DFT results

1. FeMoV2 (Fm-3m, no. 225): RPA@PBEsol (remark: doubtful: it includes the strain energy of another functional's geometry) formation energy -0.12 eV/atom
2. Ni3In2Sn (P6/mmm): r²SCAN formation energy -0.22 eV/atom
3. Al3Ca2Ge (P-6m2, no. 187): SevenNet-0 (machine-learned potential) (remark: doubtful: it relaxed to a cell whose proportions differ from the given one's by over 8%) formation energy -0.36 eV/atom
4. P4RuSi4 (P1, no. 1): HSE formation energy -0.46 eV/atom
5. MoRhRuSi (I4/mmm, no. 139): r²SCAN formation energy -0.47 eV/atom
6. FSe2Ta (Imma, no. 74): GGA-PBEsol formation energy -1.04 eV/atom
7. CaGeIr2Si (I4mm, no. 107): vdW-DF-cx formation energy -0.80 eV/atom
8. HfNbTi2N4 (I4/mmm): PET-OMAD-S (machine-learned potential) formation energy -1.75 eV/atom
9. Br2IK (P63/mmc, no. 194): WC formation energy -1.09 eV/atom
10. LaCd2SnGe (I4mm): LDA formation energy -0.37 eV/atom
11. CdSnTe2 (R-3m, no. 166): LDA formation energy -0.26 eV/atom
12. MoTa5 (Cmmm, no. 65): MACE-MPA-0 (machine-learned potential) formation energy -0.06 eV/atom